Simulation summary

formula & space group & system & method & remark & result \\
\hline
Si$_2$CN$_4$ & Aea2 & bismuth atom occupying a silicon lattice site & HSE & spin-orbit coupling matters here, and is left out; the host's gap may be too narrow; this method missed its lab check & trap level E$_t$ − E$_v$ (0/−) 1.36 eV; trap depth E$_c$ − E$_t$ (0/−) 4.42 eV \\
monoclinic HfO2 & P21/c & Sn on Hf's site next to Ta on Hf's site, net spin 0 μB at charge -1 and 1 μB at charge -2, in a metastable form at charge -1 & DD-r2SCAN & - & trap level E$_t$ − E$_v$ (−/2−) 5.34 eV; trap depth E$_c$ − E$_t$ (−/2−) 1.24 eV \\